Simulation summary

## •Ga≡N3 defect near the interface of Si3N4 on polar-face GaN, 0.6 Å into the GaN from interface 1, the Ga face, (0001), of GaN against Si3N4, total charge 0, reaction: Ga• + HF → Ga-F + H
LC-ωPBE results
remark: one path at one site in one model; the released atom ends up bonded, not free; an end point may not be fully relaxed; more than one step, with one saddle converged; not checked against measurements
ETS − E(DB⁰) − E(HF, gas): 0.78 eV